Simulation summary

With PBEsol, we obtain for Mn_4 cluster adsorbed on Rh(111) (lowest-energy 3D or upright configuration) a shortest Mn-Mn distance in the cluster of 2.37 Å, a shortest distance to a surface Rh atom of 2.42 Å, a Bader net charge on the supported cluster (positive = electron-deficient) of 1.43 e, a μ_spin(cluster), Hirshfeld of 7.4 Bohr magnetons and an adhesion energy relative to the free cluster frozen in its supported geometry (positive = bound) of 9.91 eV.
Calculations on a 4-atom manganese nucleus on the clean RuO2(110) surface (lowest-energy flat-lying configuration) with PBEsol (remark: the slab's magnetism may be an artefact) yield a shortest Mn-Mn distance in the cluster of 2.96 Å, a shortest distance to a surface O atom of 1.89 Å, a Bader net charge on the supported cluster (positive = electron-deficient) of 4.03 e, a μ_spin(cluster), Hirshfeld of 0.0 Bohr magnetons and an adhesion energy relative to the free cluster frozen in its supported geometry (positive = bound) of 13.30 eV.